Q: What does DFT (r2SCAN) give for CuCrSe2 (space group P3m1)?
A: The maximum local magnetic moment is 2.99 Bohr magnetons, the magnetic polarization J is 0.00 T and the energy of the lowest non-ferromagnetic order relative to the ferromagnetic state is -3 meV per magnetic atom.